First-principles data

Ir(100) with adsorbed cyclo-CH2CH2CHCHCH was studied in r²SCAN+rVV10//rev-vdW-DF2 (remark: the same calculation in rev-vdW-DF2 missed its lab check), where its reaction energy of formation from gaseous CH4 and gaseous H2 equals 3.45 eV.